Simulation summary

Crystal & Symmetry & Case & Method & Remark & Distance from the Ge atom to its nearest neighbour, S (charge +4) [Å] & Displacement of the Ge atom from the lattice site (charge +4) [Å] & Distance from the Ge atom to its nearest neighbour, Zn (charge +1) [Å] & Displacement of the Ge atom from the lattice site (charge +1) [Å] & Distance from the Ge atom to its nearest neighbour, Zn (charge 0) [Å] & Displacement of the Ge atom from the lattice site (charge 0) [Å] \\
\hline
cubic ordered ZnSe0.25S0.75 & No. 215 & germanium dopant on a selenium site (GeSe), ordered alloy & DD-RSH-CAM & this charge state isn't settled & 2.34 & 1.88 & 2.62 & 0.00 & 2.45 & 0.03 \\